compound	space group	method	remark	result
Na2HCl	P4/mmm, no. 123	DFT (PBEsol)	-	volume 19.3 Å³/atom
TiTaNbAl5	P4/mmm, no. 123	DFT-LDA	doubtful: it includes the strain energy of another functional's geometry	E_form -0.34 eV atom⁻¹